Computed values

Crystal & Space group & Theory & Calculated electronic band gap [eV] \\
\hline
NaBaHO & #216 & HSE06 & 3.60 \\